At the SCAN+rVV10 level, the NiCaGe (100) surface (space group P4/nmm) (8.3 Å film) (remark: doubtful: it includes the strain energy of another functional's geometry) shows a surface energy of 1.10 J/m2. According to WC, the Ag2Au2La (100) surface (space group I4/mmm) (8.0 Å film) (remark: doubtful: it includes the strain energy of another functional's geometry) has a surface energy of 1.30 J/m2. According to hybrid DFT (HSE06), the orthorhombic perovskite NbSrO3 (100) surface (8.5 Å film) (remark: doubtful: it includes the strain energy of another functional's geometry) has a surface energy of 1.31 J/m2. At the DFT-PBEsol level, the (001) surface of FeAl (space group Imma) (4.1 Å film) shows a surface energy of 1.89 J/m2. According to DFT-PBEsol, the (110) surface of In8Sn3 (space group C2/m) (8.7 Å film) has a surface energy of 0.45 J/m2. According to PET-OMat-S (machine-learned potential), the (100) surface of Pd2PtSn2 (space group Cmc21) (4.3 Å film) has a surface energy of 0.91 J/m2. According to r2SCAN+D3(BJ), the ordered In0.5Al0.5Sb (010) surface (space group Cm) (5.6 Å film) (remark: doubtful: it includes the strain energy of another functional's geometry) has a surface energy of 0.36 J/m2. At the DFT (r2SCAN) level, the (110) surface of Mn3Pt2Ni5 (space group Pmmm) (4.2 Å film) shows a surface energy of 1.82 J/m2. At the HSEsol level, the V5TaC6 (010) surface (space group C2/m) (4.4 Å film) (remark: doubtful: it includes the strain energy of another functional's geometry) shows a surface energy of 3.67 J/m2. According to BLYP, the AlFe2W (110) surface (space group P4/mmm) (16.1 Å film) (remark: doubtful: it includes the strain energy of another functional's geometry) has a surface energy of 1.72 J/m2. At the DFT (r2SCAN) level, the (100) surface of RbPO3 (space group P21/c) (11.9 Å film) shows a surface energy of 0.29 J/m2. According to SevenNet-l3i5 (machine-learned potential), the (10-10) surface of TiMoN2 (space group P-3m1) (7.4 Å film) has a surface energy of 1.56 J/m2.